Computed values

Calculations on surface V_Al on Ru2Al3(101) (Os2Al3 prototype, Al termination) (non-reconstructed surface, lowest-γ termination) with RPBE (remark: not checked against measurements; this ideal face wouldn't be stable in equilibrium; uses lower magnetic states in which it wasn't relaxed) yield an effective formation energy (against the bulk, stoichiometric crystal at 300 °C) of 0.80 eV.
Calculations on one Re atom on defect-free freestanding single-layer 1H-WSe2 (at its adsorption site) with r2SCAN+rVV10 yield a Bader charge of Re of 0.35 e, a Hirshfeld moment of Re of 2.10 μB, a net spin moment of 3 μB, a shortest Re-Se distance of 2.32 Å and a shortest Re-W distance of 2.57 Å.